DFT results

Calculations on a top Ga atom (originally bonded to 3 F and 2 O) carrying 2 acnac (the surface has 2 F fewer; acnac = 4-iminopent-2-en-2-olate) on fluorinated β-Ga$_{2}$O$_{3}$(010) with 11.6×10¹⁴ F/cm² (1.37 nm² cell) with r2SCAN+rVV10 (remark: a state may be metastable; the surface is metastable, as it has a lower form) yield a QTAIM charge of the Ga atom of 2.03 e, a total ligand charge from Bader analysis of -1.01 e, an outward relaxation of the Ga atom of 0.05 Å, a shortest Ga–surface bond length of 1.85 Å and a number of bonds still linking the Ga atom to the surface of 3.
Calculations on AlH$_{3}$(CO) → AlH$_{2}$(CO) + H (gas phase) with r2SCAN-D4//ωB97X-D3(BJ) (remark: not checked against measurements) yield a bond dissociation energy (BDE) at 0 K of 2.89 eV.
Calculations on an O atom (bonded to 1 In, 1 Ga and 2 Zn; 2.70 Å from the defect) at an O vacancy (charge +2; the missing O was bonded to 1 In, 1 Ga and 2 Zn; nearest metals In at 2.3 Å, Zn at 2.4 Å, Zn at 2.5 Å, Ga at 2.8 Å and Zn at 3.4 Å) in low-density amorphous InGaZnO$_{4}$ (5.24 g/cm³) with DFT (r2SCAN) (remark: not checked against measurements; a learned potential made the glass; without the cell's charged background, about 0.2 eV higher per unit of positive charge; with the core hole its sign may differ) yield a ΔE$_{B}$(O 1s, initial state) with respect to the pristine-film O average of 0.59 eV and an initial-state ΔBE(O 1s) vs. the same atom without the defect of 0.37 eV.
Calculations on the pristine AlN (10$\bar{1}$0) facet with r2SCAN ΔSCF on r2SCAN+rVV10 geometries (remark: its lab check passed, but had no case like this) yield an E$_{B}$(N 1s) (interior site ~4 Å deep, E$_{vac}$ = 0, calibrated to one experimental line) of 401.11 eV.
With RPBE//rev-vdW-DF2, we obtain for *NBN → *BN + *N over Mo(321) a forward activation barrier from the adsorbed reactant of 0.93 eV.
With r2SCAN+rVV10//rev-vdW-DF2, we obtain for the reaction Si2* → 2 Si* on Si-terminated C54-TiSi2(111) (remark: not checked against measurements; the surface itself rearranges) a surface reaction energy ΔE, each adsorbate in its own cell of 0.38 eV.
Calculations on the gas-phase dissociative ionization e⁻ + SnH2(NMe2) → SnH2⁺ (as loosely held pieces) + NMe2 + 2 e⁻ with B2GP-PLYP-D3(BJ)//ωB97X-D3(BJ) (remark: not checked against measurements) yield a thermochemical threshold E$_{th}$(0 K) of 9.26 eV.
Calculations on gaseous [Ga(NHtBu)3]2 with PBE0-D3(BJ) yield a minimum Ga-N distance from the central atom to a ligand of 1.849 Å, a longest Ga-N bond length, centre to ligand of 2.029 Å, a q$_{IAO}$ of the central Ga of 0.88 e, a Q$_{Bader}$ of the central Ga of 1.73 e and a M–M distance, where M is the central atom of 2.970 Å.
Calculations on the reaction Hf(MeCp)2Me(OMe) → C14H19HfO* + H* (by C-H scission; Hf(MeCp)2Me(OMe) = methoxo(methyl)bis(methylcyclopentadienyl)hafnium) at a full inhibitor layer of butanethiol (bound by BuSH → C4H9S* + ½ H2; 5.7 per nm²) on bare Ru(0001) (1.57 nm² cell) with optB88-vdW//r2SCAN+rVV10 (remark: not checked against measurements; a surface atom is drawn up, over an unknown barrier; from a constrained structure, not a true saddle; the inhibitors move aside, over an unknown barrier) yield an apparent barrier (transition state vs. separated reactants) of 5.89 eV, an activation barrier from the adsorbed state of 6.72 eV and a ΔE$_{TS}$, inhibited minus uninhibited surface, each at its best site of 7.46 eV.
With r2SCAN with spin–orbit coupling + Boltzmann transport with a constant mean free path, we obtain for ThCr2Si2-type Ir$_{2}$Si$_{2}$Y (r2SCAN structure) (remark: the same calculation in r2SCAN missed its lab check) an ordinary R$_{H}$ (B ∥ a, B → 0, 295 K) of 4.12 ×10⁻¹⁰ m³/C, an ordinary Hall coefficient R$_{0}$ in the low-field limit (T = 295 K, H ∥ c, negative for electrons) of 2.50 ×10⁻¹⁰ m³/C and an ordinary R$_{H}$ at 295 K (low-field limit, directional average, negative if electron-like) of 3.58 ×10⁻¹⁰ m³/C.
With ωB97X-D3(BJ), we obtain for the reactant complex of the gas-phase oxidative addition Ir(acac) + H2O → IrH(acac)(OH) (singlet; acac: acetylacetonate) an entropy difference ΔS vs. free reactants (298 K, 1 bar) of -130.9 J/(mol K) and a Hirshfeld charge of the first reactant fragment of -0.21 e.
Calculations on the gas-phase dissociative electron attachment e⁻ + HfCl(NMe2) → HfCl + NMe2⁻ with B2GP-PLYP-D3(BJ)//ωB97X-D3(BJ) (remark: not checked against measurements; the spin-orbit correction may lower a closed shell slightly too much; spin-contaminated) yield a thermochemical threshold E$_{th}$(0 K) of 3.78 eV.
Calculations on one Sr atom on free-standing monolayer 1H-TaS2 with one S vacancy in the upper face with r2SCAN+rVV10 on rev-vdW-DF2 geometries (remark: this method missed its lab check; noisy, as this method makes the sheet falsely magnetic) yield an E$_{TS}$ (through-sheet penetration, free atom = 0) of 1.11 eV and a transition-state energy for passing through the sheet, relative to an adatom on the pristine sheet of 6.11 eV.
With scalar-relativistic r2SCAN, we obtain for a neutral Co atom interacting with a neutral Hg atom in vacuum (lowest electronic state found, positive if the Hg end is positive) a μ at 0.8 Å separation of 2.74 D, a μ at 0.9 Å separation of 3.30 D, a μ at 1 Å separation of 2.94 D, a μ at 1.1 Å separation of 1.96 D, a μ at 1.2 Å separation of 0.23 D and a μ at 1.3 Å separation of 1.00 D.
With r2SCAN-D4//ωB97X-D3(BJ), we obtain for the gas-phase dissociation CoCp(CNMe) → Co(CNMe) + Cp (CNMe: methyl isocyanide) (remark: not checked against measurements) a bond dissociation energy (BDE) at 0 K of 3.86 eV.
Calculations on RuO4 adsorbed on bare Cu(111) (coverage 1.14 per nm², intact) with r2SCAN+rVV10 (remark: this method missed its lab check) yield an energy of adsorption, negative when adsorption is favorable of -3.62 eV.
Calculations on H2 adsorbed on Cu2O(100) with 5.6 bridging OH per nm² (a model of copper's native oxide), carrying the product of Mo(CO)6 → Mo(CO)5* + CO (1.43 nm² cell, gas at 10 Pa) with transition-state theory on HSE06-D3(BJ)//r2SCAN+rVV10 (remark: not checked against measurements) yield a log10 of the equilibrium fractional coverage by the intact molecule at 250 °C, ignoring reactions of -6.7.
With DD-PBE0 on HSE06 geometries, we obtain for the Cu$_{Ga}$ defect in gallium(III) nitride (charge 0, spin 1, about Cs symmetry, nucleus: Cu with 4 N at 1.96 to 1.99 Å, part of the defect and with the most spin) a net unpaired spin inside the atomic Voronoi polyhedron of 0.806 electrons.
With r2SCAN on HSE06 geometries, we obtain for Fe$_{i}$-In$_{Si}$ in silicon (charge +1, spin 2, about Cs symmetry, nucleus: Si with 4 Si at 2.34 to 2.35 Å, 4.83 Å from the atom with the most spin) (remark: the isotropic part lacks core polarization) a Fermi-contact hyperfine coupling a for silicon-29 of -0.58 MHz and an A$_{dip}$(²⁹Si) (A∥ = A$_{iso}$ + 2A_dip) of -1.12 MHz.
Calculations on ordinary Si–Si bond in the vicinity of the Si(001)/SiO$_{2}$ interface (0.2 Å into the amorphous SiO2 from interface 2, total charge 0, reaction: Si-Si + H2O → Si-OH + H-Si) with HISS + transition-state theory with a kT/h prefactor (remark: one path at one site in one model; the bonds that change differ from those named; an end point may not be fully relaxed; not checked against measurements) yield a log₁₀ of the forward reaction rate (s⁻¹) including zero-point energy at 125 °C of -17.1, a log₁₀ of the forward reaction rate (s⁻¹) including zero-point energy at 400 °C of -4.6, a log10 of the backward rate constant in s⁻¹, including ZPE correction, at 125 °C of -12.7 and a log10 of the backward rate constant in s⁻¹, including ZPE correction, at 400 °C of -2.0.
Calculations on a Zn atom (bonded to 4 O at 1.90 to 2.01 Å) in amorphous oxide with a metal composition of In:Ga:Zn = 2:1:2 (defect-free, quenched sample 1) with DFT (r2SCAN) (remark: such values missed their lab check; a learned potential made the glass) yield a C_Q(⁶⁷Zn) of -21.7 MHz and an EFG tensor asymmetry of 0.65.
Calculations on the reaction CCC* → C2* + C* on Si-terminated IrSi(011) (axes b < a < c) with harmonic transition-state theory on r2SCAN+rVV10//rev-vdW-DF2 (remark: the same calculation in rev-vdW-DF2 missed its lab check on barriers) yield a log10(k$_{1}$/s⁻¹), forward step, T = 200 °C of -7.0, a log10(k$_{1}$/s⁻¹), forward step, T = 300 °C of -3.4, a log10(k$_{1}$/s⁻¹), forward step, T = 400 °C of -0.9 and a log10 k$_{b}$ (s⁻¹ per site, unit coverages) at 300 °C of 3.3.
Calculations on Re on Zr's site in free-standing monolayer 1T-ZrS2 with hybrid DFT (HSE06) (remark: a hybrid suits the metal reservoir poorly; a lower bound, as the guest's own compounds aren't counted; not checked against measurements) yield an E^f[D^0] at the Zr-rich limit, with hcp Re as the Re reservoir of 4.69 eV and an E^f[D^0] at the S-rich limit, with hcp Re as the Re reservoir of -0.61 eV.
Calculations on the reaction Cl(g) → Cl(surface) on Ni(111) + 6.4 Cl/nm² (adsorbed on the bare surface) (0.62 nm² cell) with rev-vdW-DF2//r2SCAN+rVV10 (remark: r2SCAN+rVV10 missed its lab check; its electronic state is in doubt) yield a mean ΔE$_{rxn}$ from zero up to this coverage of -3.60 eV.